Calculated properties

Within r2SCAN+rVV10, the (1 0 0) face of Cd2 Se3 Zn1 [Imm2, orthorhombic] is found to have an ionization energy of 5.94 eV. The (110) surface of MgV2O6 [P-1] was studied in DFT (r2SCAN), where its ionization energy equals 8.62 eV. Within DFT (r2SCAN), the (1 0 0) face of Lu2 Pb1 Se4 [Pnma, orthorhombic] is found to have an ionization energy of 4.89 eV. Within DFT (r2SCAN), the (0 0 1) face of F1 S1 Tb1 [P4/nmm, tetragonal] (remark: 4f levels left out) is found to have an ionization energy of 6.89 eV. Within r2SCAN+rVV10, the (0 0 1) face of Ba5 Nb2 O11 [C2/c, monoclinic] is found to have an ionization energy of 2.85 eV. Within DFT (r2SCAN), the (0 1 0) face of Mo1 N4 Zn3 [Pmn21, orthorhombic] is found to have an ionization energy of 5.54 eV. Within DFT (r2SCAN), the (1 0 1) face of As3 Cd2 Ge2 P1 [C2, monoclinic] is found to have an ionization energy of 5.15 eV. The (10-10) face of Ba3 N2 Sb2 Sr3 [P63/mmc, hexagonal] was studied in r2SCAN+rVV10, where its ionization energy equals 3.05 eV.